Simulation summary

r2SCAN meta-GGA predicts that the neutral Te_{i} defect in La2AsTe (P4/mmm) (simulation box of 32 atoms) has a largest displacement magnitude among host-lattice atoms of 2.714 Å.

r2SCAN meta-GGA gives the neutral v_{Ag} defect in Ba2SrAg2 (P4/mbm) (simulation box of 30 atoms) a largest displacement magnitude among host-lattice atoms of 0.137 Å.

r2SCAN meta-GGA predicts that a neutral Cu vacancy (9-fold site) in Sr3MgCu3 (P21/m) (28-atom cell) has a largest displacement magnitude among host-lattice atoms of 0.732 Å.

r2SCAN meta-GGA predicts that a neutral As interstitial in Co3AsO8 (R-3m) (48-atom cell) has a largest displacement magnitude among host-lattice atoms of 3.262 Å.

r2SCAN meta-GGA gives the neutral H_{i} defect in Fe2Pd6Au (Fmmm) (simulation box of 27 atoms) a largest displacement magnitude among host-lattice atoms of 0.076 Å.

HSE06 hybrid DFT gives the neutral v_{O} defect (2-fold site) in lithium sulphate (Cmcm) (simulation box of 42 atoms) a largest displacement magnitude among host-lattice atoms of 0.624 Å.

r²SCAN+rVV10 predicts that the neutral Br_{i} defect in stannous bromide (Pnma) (simulation box of 24 atoms) has a largest displacement magnitude among host-lattice atoms of 0.720 Å.

r2SCAN meta-GGA predicts that a neutral H interstitial in AuCu7Sn8 (P2/m) (32-atom cell) has a largest displacement magnitude among host-lattice atoms of 0.187 Å.

DFT (PBEsol) predicts that the neutral B_{i} defect in CrBO4 (I-4) (simulation box of 30 atoms) has a largest displacement magnitude among host-lattice atoms of 2.293 Å.

r2SCAN meta-GGA predicts that a neutral P interstitial in Y3PS2 (P-3m1) (24-atom cell) has a largest displacement magnitude among host-lattice atoms of 2.282 Å.

r2SCAN meta-GGA predicts that a neutral O interstitial in Cd3S2Se (Immm) (30-atom cell) has a largest displacement magnitude among host-lattice atoms of 0.700 Å.

r2SCAN meta-GGA predicts that the neutral O_{i} defect in Y2ZrN3 (I4/mmm) (simulation box of 30 atoms) has a largest displacement magnitude among host-lattice atoms of 0.291 Å.

r2SCAN meta-GGA gives the neutral Y_{i} defect in Y4ScP5 (I4/m) (simulation box of 30 atoms) a largest displacement magnitude among host-lattice atoms of 2.345 Å.

r2SCAN meta-GGA gives the neutral O_{i} defect in ordered Mg0.5Zn0.5Ga2O4 (C2/m) (simulation box of 28 atoms) a largest displacement magnitude among host-lattice atoms of 0.521 Å.

r2SCAN meta-GGA gives a neutral Ga vacancy (site 2 of 2) in Ga2NAs (Pmc21) (32-atom cell) a largest displacement magnitude among host-lattice atoms of 0.476 Å.

r2SCAN meta-GGA predicts that the neutral Cu_{i} defect in IrCoPbO6 (P312) (simulation box of 27 atoms) has a largest displacement magnitude among host-lattice atoms of 0.172 Å.